Formula & Space group & System & Theory & Cleavage energy E$_{cl}$ [J m⁻²] \\
\hline
SiTe & C2 & sheet, 3 layers & rVV10 & 0.36 \\
TeAsI & P21/m & sheet, 1 layer & MACE-MPA-0+D3(BJ) (machine-learned potential) & 0.36 \\